{"compound": "ordered Zn0.5Hg0.5Te", "space_group": "No. 160", "system": "(11-20) slab, 9.1 Å film", "method": "PBE+D3(BJ)", "electron affinity (EA) [eV]": 4.06}
{"compound": "Mg3Cu2As2Te", "space_group": "No. 123", "method": "DFT (PBE)", "mean density of states in a window of roughly ±0.4 eV centred on E_F [states/eV per atom]": 0.315}